First-principles data

| Crystal | Symmetry | Case | Theory | Mean electron effective mass [electron masses] |
|---|---|---|---|---|
| ordered Ga0.75Al0.25As | Pm | +1% biaxial strain in the (001) plane | PBEsol | 0.04 |
| HfGeO4 (hafnium germanate) | P-42_1m | +2.4% biaxial strain in the (001) plane, other dimensions held | revTPSS | 0.35 |
| anatase-type zirconium oxide | - | - | rev-vdW-DF2 | 0.62 |
| ordered AlSe0.5S0.5 | R3m | at 3 GPa | LDA | 0.38 |
| BiSbS3 | - | 2D form, +3% biaxial strain in its plane | PBEsol+D3(BJ) | 0.14 |
| ordered WS0.5Se1.5 | P3m1 | - | LDA | 0.44 |
| ordered Hf0.25Ti0.75O2 | R-3m | - | PBEsol | 0.91 |
| alpha-germanium monosulfide | - | +2.4% biaxial strain in the (100) plane, other dimensions held | rev-vdW-DF2 | 0.30 |